Si: silicon with 3 Au added and 1 Si removed, in charge state −1, structure f05bed | PBEsol | energy relative to the starting structure -0.72 eV
HfO2: monoclinic HfO2 with 1 N and 1 Si added, and 1 O removed, in charge state +2, structure 9fcd82 | DFT-r2SCAN | energy relative to the starting structure -1.39 eV